Relaxed structures from a DFT study of Fe on In's site at the P core of the 90° Shockley partial in InP (F-43m)

They can include metastable forms and reference structures, such as a clean host or a free molecule. Learned potentials proposed many of the starting structures, and made any amorphous part.

The defect in the dipole's cell (FeIn287P288, net moment 3 μB), relaxed in r2SCAN:
576
Lattice="20.4103 -20.5032 0.021 22.9027 20.5032 -0.0398 0 0 16.707" pbc="T T T"
P 11.418 -10.673 0.022
In 8.952 -6.377 0.015
In 30.691 -6.356 -0.002
P 37.685 -3.928 -0.003
P 8.855 -3.817 0.015
In 3.963 -2.984 0.005
In 18.938 -2.991 -0.005
P 19.355 -0.453 -0.009
In 8.182 0.421 0.042
P 36.88 2.936 -0.006
P 22.072 2.988 -0.012
In 17.376 3.903 -0.008
In 24.495 3.86 -0.016
P 17.437 6.445 0.003
P 24.599 6.417 -0.007
P 31.883 6.353 0.038
In 34.305 7.243 -0.008
In 19.831 7.283 -0.006
In 27.023 7.257 -0.001
P 12.642 9.805 -0.019
P 19.839 9.834 0.003
P 27.053 9.821 -0.006
In 15.037 10.637 0.032
In 22.235 10.693 -0.01
In 29.472 10.678 0.007
P 29.441 13.243 -0.015
P 22.181 13.251 -0.015
In 17.383 14.028 -0.004
In 24.586 14.102 -0.021
In 19.63 17.492 -0.032
P 3.548 -0.442 0.056
In 31.857 3.769 0.108
P 14.998 13.181 0.087
In 14.553 0.605 0.184
In 33.129 -3.106 0.294
P 33.925 -0.63 0.899
In 12.031 0.606 1.487
P 35.998 -0.63 1.74
P 12.751 -3.726 1.933
In 12.673 -6.309 2.031
P 30.039 -0.492 1.988
In 25.396 0.435 1.974
In 40.85 0.446 2.038
P 11.424 3.049 2.015
In 6.754 3.905 2.032
In 9.064 7.297 2.028
In 23.222 17.509 2.049
P 22.851 20.057 2.043
P 17.627 -17.508 2.089
In 20.036 -16.647 2.093
P 19.915 -14.094 2.091
P 27.084 -14.056 2.066
In 15.029 -13.27 2.097
In 22.321 -13.236 2.089
P 15.039 -10.689 2.093
P 22.29 -10.681 2.086
P 29.447 -10.669 2.072
In 31.852 -9.87 2.079
In 10.214 -9.773 2.115
In 17.467 -9.826 2.093
In 24.689 -9.813 2.084
P 17.523 -7.258 2.097
P 24.727 -7.261 2.081
P 31.829 -7.335 2.069
P 10.232 -7.184 2.102
In 19.953 -6.405 2.087
In 27.13 -6.409 2.074
P 27.236 -3.856 2.063
P 5.221 -3.82 2.105
P 20.115 -3.844 2.09
In 36.5 -3.143 2.099
In 22.552 -2.974 2.061
In 29.646 -3.045 2.057
In 7.644 -2.926 2.14
In 15.278 -2.941 2.058
P 15.879 -0.443 2.117
P 22.946 -0.429 2.053
In 4.781 0.435 2.128
In 18.266 0.435 2.099
P 4.394 2.979 2.07
P 18.502 2.988 2.081
P 25.71 2.987 2.06
In 35.537 3.714 2.079
In 28.173 3.802 2.058
In 20.902 3.855 2.08
In 13.786 3.957 2.052
P 35.508 6.314 2.068
P 21.003 6.412 2.085
P 28.244 6.378 2.079
P 13.838 6.486 2.08
In 30.675 7.23 2.13
In 16.245 7.271 2.093
In 23.406 7.278 2.083
P 16.242 9.814 2.115
P 23.435 9.839 2.082
P 30.705 9.815 2.095
In 18.633 10.666 2.093
In 25.847 10.692 2.081
P 18.582 13.217 2.094
P 25.811 13.256 2.072
In 20.967 14.086 2.076
In 28.226 14.12 2.076
P 20.835 16.643 2.058
In 34.213 -6.533 2.222
P 33.031 2.88 2.247
P 7.24 -0.384 2.252
P 34.154 -3.997 2.412
In 32.339 0.407 2.637
P 12.323 -0.429 3.875
In 28.829 0.419 4.025
In 37.077 0.422 3.987
In 26.103 -2.988 4.147
In 11.636 -2.902 4.091
P 26.44 -0.439 4.126
P 39.565 -0.437 4.055
P 14.923 2.985 4.122
P 36.849 2.968 4.148
P 7.881 3.107 4.142
In 39.287 3.835 4.129
In 24.509 3.852 4.15
In 10.267 3.958 4.115
P 10.256 6.492 4.119
P 24.435 16.647 4.143
In 19.63 17.525 4.134
P 21.23 -17.519 4.18
In 23.627 -16.655 4.181
P 16.277 -14.107 4.179
P 23.508 -14.103 4.178
In 18.697 -13.248 4.178
In 25.901 -13.242 4.171
P 11.422 -10.684 4.194
P 18.679 -10.687 4.176
P 25.855 -10.694 4.172
In 28.251 -9.86 4.166
In 13.835 -9.774 4.172
In 21.094 -9.83 4.174
P 21.144 -7.272 4.172
P 28.248 -7.323 4.17
P 13.864 -7.187 4.152
In 30.661 -6.582 4.178
In 16.316 -6.369 4.18
In 23.552 -6.402 4.166
In 9.029 -6.252 4.193
P 30.632 -4.062 4.161
P 37.695 -3.901 4.204
P 16.437 -3.803 4.187
P 23.692 -3.846 4.162
P 9.064 -3.642 4.197
In 3.936 -2.996 4.184
In 18.911 -2.971 4.17
P 3.547 -0.45 4.175
P 19.348 -0.435 4.224
In 1.137 0.434 4.152
In 14.72 0.419 4.202
In 21.789 0.434 4.167
P 29.356 2.943 4.183
P 22.085 2.986 4.162
In 17.316 3.841 4.163
P 31.879 6.346 4.242
P 17.407 6.397 4.18
P 24.615 6.416 4.163
In 34.308 7.229 4.163
In 12.651 7.309 4.166
In 19.805 7.254 4.173
In 27.038 7.27 4.163
P 12.634 9.844 4.167
P 19.826 9.809 4.178
P 27.079 9.842 4.164
In 15.046 10.623 4.211
In 22.222 10.677 4.171
In 29.501 10.724 4.174
P 22.172 13.235 4.164
P 29.508 13.308 4.158
In 17.387 14.047 4.188
In 24.574 14.09 4.158
In 31.848 3.763 4.331
P 15.02 13.159 4.264
In 8.352 0.595 4.371
In 32.918 -3.127 4.495
P 32.246 -0.634 5.124
In 10.867 0.601 5.67
P 30.168 -0.631 5.947
P 36.12 -0.503 6.136
In 40.816 0.431 6.147
In 29.582 -3.126 6.243
In 25.358 0.456 6.243
P 11.431 3.05 6.178
In 20.895 3.841 6.248
In 28.131 3.847 6.245
In 13.82 3.88 6.22
P 13.83 6.431 6.238
In 9.065 7.289 6.221
P 25.803 13.238 6.244
In 20.967 14.094 6.249
In 28.217 14.098 6.241
P 20.826 16.654 6.229
In 23.215 17.519 6.228
P 22.852 20.071 6.193
P 17.601 -17.519 6.262
In 20.018 -16.661 6.266
P 19.903 -14.104 6.269
P 27.084 -14.062 6.272
In 15.071 -13.227 6.268
In 22.311 -13.248 6.267
P 15.054 -10.658 6.256
P 22.279 -10.691 6.266
P 29.448 -10.673 6.259
In 31.852 -9.865 6.287
In 10.217 -9.776 6.281
In 17.481 -9.816 6.263
In 24.678 -9.825 6.259
P 17.532 -7.255 6.255
P 24.708 -7.274 6.261
P 31.84 -7.329 6.295
P 10.233 -7.186 6.278
In 19.959 -6.405 6.259
In 27.113 -6.445 6.262
In 12.673 -6.31 6.264
P 27.187 -3.893 6.258
P 5.203 -3.848 6.262
P 20.108 -3.848 6.253
P 12.744 -3.722 6.269
In 36.497 -3.052 6.28
In 22.536 -2.978 6.253
In 7.617 -2.939 6.263
In 15.254 -2.922 6.3
P 7.017 -0.441 6.314
P 22.943 -0.437 6.258
In 4.637 0.434 6.29
In 18.126 0.434 6.304
P 4.386 2.986 6.255
P 18.483 2.978 6.254
P 25.688 3.002 6.252
In 35.635 3.837 6.279
In 6.757 3.896 6.258
P 20.999 6.401 6.258
P 28.232 6.41 6.263
P 35.557 6.4 6.254
In 16.229 7.256 6.27
In 23.406 7.265 6.251
In 30.664 7.259 6.306
P 16.236 9.802 6.298
P 23.433 9.826 6.256
P 30.701 9.835 6.27
In 18.63 10.653 6.266
In 25.846 10.675 6.253
P 18.588 13.203 6.267
In 34.231 -6.524 6.37
P 15.657 -0.381 6.417
P 33.217 2.936 6.431
P 34.182 -3.983 6.496
In 33.835 0.455 6.825
P 10.575 -0.445 8.048
In 29.131 0.424 8.201
In 37.355 0.399 8.171
In 25.895 -13.197 8.347
P 25.874 -10.651 8.349
In 28.277 -9.809 8.346
P 13.896 -7.233 8.329
P 16.488 -3.844 8.347
P 23.697 -3.837 8.346
In 26.11 -2.963 8.349
In 11.277 -2.922 8.262
P 19.355 -0.454 8.345
P 39.745 -0.455 8.28
P 26.637 -0.433 8.259
In 21.767 0.439 8.331
P 36.877 2.934 8.348
P 7.934 2.988 8.324
P 22.072 2.988 8.342
P 29.39 2.97 8.313
P 14.99 3.115 8.335
In 39.289 3.85 8.325
In 10.291 3.909 8.278
In 17.377 3.903 8.345
In 24.494 3.861 8.342
P 24.599 6.418 8.348
P 10.254 6.45 8.302
In 34.305 7.244 8.347
In 12.653 7.268 8.329
In 19.831 7.283 8.348
P 12.641 9.806 8.344
P 27.054 9.819 8.349
In 22.235 10.692 8.344
P 29.441 13.243 8.338
P 22.181 13.251 8.339
In 24.586 14.101 8.332
P 24.454 16.659 8.314
In 19.624 17.491 8.327
P 21.222 -17.522 8.356
In 23.616 -16.654 8.361
P 16.28 -14.093 8.361
P 23.512 -14.097 8.356
In 18.7 -13.238 8.36
P 11.418 -10.673 8.375
P 18.676 -10.677 8.357
In 13.844 -9.806 8.353
In 21.092 -9.822 8.355
P 21.14 -7.262 8.354
P 28.301 -7.26 8.354
In 8.952 -6.377 8.369
In 16.339 -6.4 8.35
In 23.552 -6.397 8.353
In 30.701 -6.422 8.375
P 30.769 -3.859 8.376
P 37.676 -3.927 8.366
P 8.855 -3.818 8.368
In 3.962 -2.984 8.358
In 18.94 -2.992 8.353
P 3.547 -0.442 8.41
In 1.114 0.428 8.351
In 8.182 0.42 8.395
P 17.437 6.445 8.356
P 31.882 6.355 8.392
In 27.024 7.255 8.358
P 19.838 9.834 8.356
In 15.036 10.637 8.388
In 29.472 10.677 8.361
P 14.998 13.182 8.447
In 17.383 14.029 8.352
In 14.553 0.605 8.538
In 31.865 3.773 8.469
In 33.171 -3.091 8.658
P 33.924 -0.614 9.26
In 12.033 0.606 9.838
P 35.999 -0.633 10.095
P 12.751 -3.726 10.287
P 17.626 -17.508 10.442
In 20.036 -16.648 10.446
P 19.914 -14.094 10.445
P 27.084 -14.057 10.421
In 22.32 -13.237 10.443
P 15.039 -10.689 10.447
P 22.288 -10.682 10.44
P 29.446 -10.672 10.431
In 31.85 -9.872 10.447
In 17.466 -9.826 10.448
In 24.688 -9.814 10.441
P 24.723 -7.263 10.438
In 19.952 -6.405 10.446
In 27.125 -6.412 10.444
In 12.673 -6.309 10.385
P 27.23 -3.859 10.432
In 22.548 -2.974 10.444
In 15.278 -2.941 10.413
P 30.047 -0.507 10.365
P 22.945 -0.429 10.41
In 25.394 0.437 10.351
In 40.849 0.446 10.393
P 4.394 2.978 10.424
P 11.423 3.048 10.369
P 18.502 2.987 10.434
P 25.71 2.987 10.417
In 35.536 3.715 10.435
In 28.173 3.8 10.441
In 6.754 3.903 10.385
In 20.902 3.855 10.435
In 13.785 3.956 10.405
P 35.508 6.315 10.422
P 21.003 6.412 10.438
P 28.245 6.375 10.44
P 13.838 6.485 10.436
In 9.063 7.295 10.383
In 16.245 7.271 10.446
In 23.406 7.278 10.438
P 23.435 9.838 10.436
P 30.705 9.814 10.45
In 18.633 10.666 10.447
In 25.847 10.692 10.435
P 18.582 13.217 10.449
P 25.811 13.256 10.425
In 20.967 14.086 10.43
In 28.226 14.12 10.429
P 20.834 16.642 10.413
In 23.221 17.509 10.402
P 22.85 20.057 10.397
In 15.029 -13.27 10.452
In 10.214 -9.774 10.469
P 17.522 -7.258 10.452
P 31.829 -7.338 10.457
P 10.232 -7.184 10.455
P 5.222 -3.821 10.458
P 20.112 -3.845 10.452
In 36.477 -3.15 10.471
In 29.643 -3.06 10.5
In 7.644 -2.927 10.492
P 15.879 -0.443 10.47
In 4.781 0.434 10.482
In 18.266 0.434 10.454
In 30.676 7.229 10.487
P 16.242 9.813 10.469
In 34.21 -6.525 10.58
P 7.241 -0.384 10.605
P 33.032 2.879 10.604
P 34.122 -3.993 10.799
In 32.343 0.407 11.024
P 12.321 -0.428 12.228
In 37.074 0.422 12.344
In 11.636 -2.902 12.444
P 39.563 -0.436 12.409
In 28.846 0.372 12.439
P 21.231 -17.519 12.534
In 23.627 -16.654 12.535
P 16.278 -14.106 12.533
P 23.508 -14.103 12.531
In 18.698 -13.247 12.532
In 25.901 -13.24 12.525
P 11.422 -10.685 12.548
P 18.681 -10.687 12.531
P 25.857 -10.693 12.526
In 28.252 -9.851 12.523
In 13.835 -9.774 12.526
In 21.096 -9.829 12.53
P 21.148 -7.271 12.528
P 28.25 -7.321 12.531
P 13.863 -7.187 12.505
In 30.645 -6.508 12.54
In 16.315 -6.37 12.535
In 23.556 -6.399 12.53
In 9.029 -6.252 12.546
P 16.435 -3.803 12.543
P 23.72 -3.847 12.526
P 9.063 -3.642 12.55
In 3.938 -2.995 12.537
In 18.908 -2.971 12.531
P 26.442 -0.45 12.483
P 3.548 -0.45 12.529
In 1.137 0.434 12.506
In 21.79 0.435 12.526
P 29.365 2.912 12.549
P 14.923 2.983 12.475
P 22.085 2.987 12.517
P 36.85 2.968 12.502
P 7.882 3.107 12.496
In 17.315 3.841 12.516
In 39.287 3.836 12.483
In 24.509 3.851 12.51
In 10.267 3.957 12.469
P 17.407 6.396 12.533
P 24.615 6.416 12.518
P 10.256 6.492 12.473
In 34.307 7.228 12.518
In 12.652 7.308 12.522
In 19.805 7.253 12.526
In 27.037 7.27 12.521
P 12.636 9.842 12.529
P 19.826 9.808 12.53
P 27.079 9.843 12.518
In 22.222 10.677 12.524
In 29.5 10.724 12.528
P 22.173 13.235 12.518
P 29.507 13.308 12.512
In 17.385 14.046 12.543
In 24.575 14.09 12.511
P 24.437 16.647 12.495
In 19.628 17.526 12.487
P 37.694 -3.903 12.562
In 26.151 -3.009 12.567
P 19.348 -0.435 12.579
In 14.719 0.418 12.555
P 31.879 6.343 12.597
In 15.045 10.625 12.564
P 15.019 13.161 12.619
P 30.508 -4.002 12.668
In 8.352 0.595 12.724
In 31.849 3.759 12.691
In 32.837 -3.13 12.886
P 32.222 -0.635 13.486
In 10.868 0.601 14.026
P 30.13 -0.835 14.298
P 36.116 -0.501 14.492
In 40.816 0.432 14.5
P 11.431 3.049 14.532
P 22.852 20.072 14.546
P 17.603 -17.517 14.615
In 20.02 -16.658 14.62
P 19.907 -14.101 14.623
P 27.085 -14.061 14.626
In 15.071 -13.226 14.622
In 22.315 -13.242 14.621
P 15.055 -10.658 14.61
P 22.289 -10.684 14.62
P 29.449 -10.671 14.613
In 10.217 -9.777 14.635
In 17.482 -9.815 14.616
In 24.689 -9.809 14.611
In 31.846 -9.847 14.639
P 17.533 -7.254 14.609
P 24.736 -7.259 14.613
P 31.828 -7.315 14.643
P 10.232 -7.187 14.632
In 19.961 -6.404 14.613
In 27.132 -6.369 14.612
In 12.672 -6.311 14.617
P 5.203 -3.848 14.616
P 20.115 -3.848 14.607
P 27.4 -3.842 14.602
P 12.742 -3.722 14.623
Fe 29.637 -3.114 14.638
In 36.484 -3.05 14.63
In 22.548 -2.984 14.609
In 7.617 -2.939 14.617
P 22.946 -0.44 14.612
In 4.639 0.435 14.643
In 25.365 0.448 14.6
P 4.387 2.987 14.608
P 18.482 2.979 14.608
P 25.692 2.998 14.606
In 20.893 3.842 14.602
In 28.141 3.837 14.604
In 35.635 3.837 14.633
In 6.757 3.897 14.612
In 13.821 3.878 14.574
P 13.832 6.428 14.592
P 20.999 6.402 14.611
P 28.234 6.403 14.616
P 35.558 6.4 14.608
In 9.066 7.293 14.575
In 16.229 7.256 14.623
In 23.405 7.265 14.605
P 23.433 9.826 14.609
P 30.701 9.834 14.624
In 18.631 10.652 14.619
In 25.845 10.677 14.606
P 18.589 13.202 14.62
P 25.803 13.24 14.597
In 20.967 14.094 14.602
In 28.217 14.098 14.594
P 20.83 16.654 14.579
In 23.218 17.52 14.58
In 34.22 -6.52 14.722
In 15.251 -2.922 14.654
P 7.019 -0.441 14.669
In 18.125 0.435 14.658
In 30.663 7.257 14.66
P 16.238 9.802 14.65
P 34.173 -3.982 14.847
P 15.656 -0.381 14.77
P 33.221 2.934 14.786
In 33.821 0.444 15.17
P 10.574 -0.445 16.404
In 29.159 0.369 16.462
In 37.353 0.401 16.522
P 30.721 -3.796 16.616
In 26.171 -2.982 16.631
In 11.276 -2.923 16.617
P 39.745 -0.454 16.634
P 26.646 -0.438 16.611
In 10.29 3.91 16.632
P 21.223 -17.52 16.709
In 23.617 -16.652 16.714
P 16.282 -14.092 16.714
P 23.514 -14.095 16.709
In 18.702 -13.237 16.713
In 25.896 -13.192 16.699
P 18.679 -10.675 16.71
P 25.879 -10.646 16.701
In 13.843 -9.806 16.706
In 21.096 -9.819 16.706
In 28.28 -9.795 16.695
P 21.147 -7.26 16.706
P 13.896 -7.233 16.682
P 28.307 -7.25 16.697
In 16.338 -6.4 16.703
In 23.56 -6.394 16.696
P 16.487 -3.844 16.7
P 23.736 -3.837 16.688
In 1.115 0.429 16.704
In 21.767 0.439 16.681
P 29.397 2.936 16.659
P 7.934 2.988 16.678
P 14.989 3.114 16.689
In 39.291 3.851 16.678
P 10.254 6.451 16.655
In 12.653 7.268 16.679
P 24.455 16.66 16.668
